Calculated properties

Calculations on a Zn atom (neighbours O at 2.04, 2.05, 2.07, 2.19 and 2.20 Å; nearest metal Ga at 2.84 Å; 4.2 Å from the defect) at an O vacancy (charge +1; the missing O was bonded to 2 Ga and 2 Zn; nearest metals Zn at 1.7 Å, Ga at 1.8 Å, Ga at 2.2 Å, Zn at 2.9 Å and Ga at 3.6 Å) in non-crystalline Ga-Zn oxide of metal composition Ga:Zn = 1:2 with HSE06 on r²SCAN geometries (remark: a learned potential made the glass; this form is never the stable one in HSE06) yield a net s spin on the atom (in its PAW sphere) of 0.003 electrons, a net p spin on the atom (in its PAW sphere) of 0.000 electrons and a net d spin on the atom (in its PAW sphere) of 0.001 electrons.
With HSE06 (partly with r²SCAN force constants) + T-matrix, we obtain for substitutional P on the O site (P_{O}) in GaInZnO4 (R3m, #160) (ordered approximation, O position with 3 Ga + 1 Zn in the first coordination shell, net defect charge -1) (remark: not checked against measurements; the defect's scattering is probably a little low; a weak resonance can come from the cell's size; the real, disordered material conducts heat much less well) a resonant phonon-scattering frequency of 1.8 THz.
Calculations on a 5-layer stack of WSe2 in AbA BaB AbA BaB AbA stacking (sites lettered from the bottom, anions in capitals) with r²SCAN+rVV10 (remark: not checked against measurements) yield a computed band gap of 1.22 eV.
Calculations on an ordered monolayer of the sulfonic acid C6H6O3S (R-SO3H → RSO3* + H*, R = phenyl, H* on a surface anion) on bare anatase TiO2(101) (2.58 molecules per nm², 1 per cell) with rev-vdW-DF2 yield a mean number of bonds to the surface of 2 per molecule and a mean bond length from the molecule's O to the surface's Ti of 2.13 Å.
With optB88-vdW//rev-vdW-DF2, we obtain for Al/Rh-terminated RhAl(110) with adsorbed B2 (remark: the same calculation in rev-vdW-DF2 missed its lab check) a formation energy (against BH3(g) and H2(g)) of -0.38 eV.
With RPBE//rev-vdW-DF2, we obtain for the reaction AlH(N(CH3)3)* → Al(N(CH3)3)* + H* on Ni(111) (remark: this method puts whole depositions too far uphill) a reaction energy (each species adsorbed separately) of -0.28 eV.
With r²SCAN-D4//PBE0-D3(BJ), we obtain for the gas-phase reaction Mo(OtBu)5 → Mo(OtBu)4 + OtBu (remark: not checked against measurements; a ground state's spin is unsure) a bond dissociation enthalpy at 298 K of 275.0 kJ/mol.
Calculations on gaseous MoCl2(NMe2) (name: dichloro(dimethylamido)molybdenum) with ωB97X-D3(BJ) yield a Mo-Cl distance (center to ligand) of 2.288 Å, a Mo-N distance of 1.877 Å, a Cl-Mo-Cl angle of 129 degrees, a smallest Cl-Mo-N angle of 115 degrees and a largest Cl-Mo-N angle of 116 degrees.